Computed values

formula, space group, system, theory, remark, result
"methylated a-SiO2 representing SiOCH, with surface densities of 2.8 nm⁻² for Si-CH3 and 1.4 nm⁻² for OH", -, "reaction O-H* + Si(nPr)(OMe)3 → O-Si(nPr)(OMe)2* + MeOH (Si(nPr)(OMe)3 = trimethoxy(propyl)silane), 1.45 nm² cell, gas at 10 Pa", transition-state theory on rev-vdW-DF2//r2SCAN+rVV10, this method missed its lab check on sticking probabilities; one patch of a glass that a learned potential made; the saddle covers only part of the step; the slab may have a lower form, "log10 of the net rate per site in s⁻¹ at 150 °C, ignoring competing reactions -8.5; log10 of the net rate per site in s⁻¹ at 250 °C, ignoring competing reactions -7.8; log10 of the net rate per site in s⁻¹ at 350 °C, ignoring competing reactions -7.3; log10 of the net rate per site in s⁻¹ at 450 °C, ignoring competing reactions -7.0"
isolated neutral B–Zn atom pair, -, "lowest electronic state found, relative to the separate atoms", scalar-relativistic CCSD(T), not checked against measurements, E_int at R = 0.1 Å 10546.6 eV; E_int at R = 0.125 Å 7329.2 eV; E_int at R = 0.15 Å 5314.2 eV; E_int at R = 0.2 Å 3018.2 eV; E_int at R = 0.25 Å 1856.3 eV; E_int at R = 0.3 Å 1222.8 eV
reaction Nb(N(CH3)2)5* + H* → Nb(N(CH3)2)4* + HN(CH3)2* on Si-terminated NbSi2(10-12), -, -, RPBE//rev-vdW-DF2, this method puts whole depositions too far uphill, "reaction energy relative to isolated adsorbed species, without coadsorbate interactions -1.13 eV"
monolayer WSe2, -, "etch step F2(g) → 2 F (together on 1 Se) (F2 breaking its F-F bond), 1.51 nm² cell", HSE06-D3(BJ)//r2SCAN+rVV10, not checked against measurements, reaction energy from the separated reactants to the product -1.80 eV
amorphous Al2O3 surface with an OH density of 7.2 nm⁻², -, "reaction O-H* + MoCl5 → O-MoCl4* + HCl at a full inhibitor layer of butanoic acid (bound by nPrCOOH + OH* → C4H7O2* + H2O; 4.5 per nm²), less one molecule per cell,, 1.11 nm² cell", HSE06-D3(BJ)//r2SCAN+rVV10, not checked against measurements; an unconfirmed saddle; one patch of a glass that a learned potential made; the reference layer relaxed to a lower form; the slab has a lower form, "transition-state energy relative to the separated reactants 0.43 eV; activation barrier from the adsorbed state 1.91 eV; E_TS(inhibited) − E_TS(uninhibited), each at its best site 1.88 eV"
Li1 Ni2 Si1, Fm-3m, r2SCAN structure, HSE06 + Boltzmann transport with a constant relaxation time, the same calculation in r2SCAN missed its lab check on Hall coefficients for a constant mean free path, ordinary low-field Hall coefficient R_H at 295 K (negative for electrons) 0.395 ×10⁻¹⁰ m³/C
amorphous In-Zn-O with In:Zn = 1:2, -, "O atom (bonded to 2 In and 2 Zn; 3.39 Å from the defect) at interstitial H (charge -1; as H on metal; nearest metals Zn at 1.7 Å, Zn at 1.8 Å, In at 2.1 Å, Zn at 3.1 Å and Zn at 3.7 Å)", LAK on r2SCAN geometries, "such values missed their lab check; a learned potential made the glass; usually not the lowest form at this charge; the sign means little, as η is near 1", ¹⁷O NMR quadrupolar coupling parameter C_Q -3.60 MHz
amorphous In-Ga-Zn oxide (In:Ga:Zn = 10:1:1), -, "O atom (neighbours In at 2.10 Å (which has 6 O), In at 2.17 Å (7 O), In at 2.26 Å (6 O), In at 2.58 Å (6 O)), defect-free, quenched sample 2, 1 eV broadening, energy scale calibrated to ZnO's measured peak", r2SCAN with a full core hole, not checked against measurements; a learned potential made the glass, O K-edge absorption intensity at the top of peak 1 of 2 (as a cross section) 1.22 Mb; O K-edge absorption cross section at the 2nd of 2 peaks 0.73 Mb